At the MACE-MPA-0 (machine-learned potential) level, CdNi4Ga3 (R-3m) shows an energy of formation of -0.26 eV/atom.